Fe solute diffusion along the fcc-Al Σ7 (321)/[-111] symmetric tilt GB by PBEsol (remark: the same calculation in r2SCAN missed its lab check; metastable, as the host can rebuild around the defect) → energy barrier for migration along [-111] of the pair formed by Fe on an Al site and an Al vacancy 1.30 eV, energy barrier for migration along [1-45] of the pair formed by Fe on an Al site and an Al vacancy 1.30 eV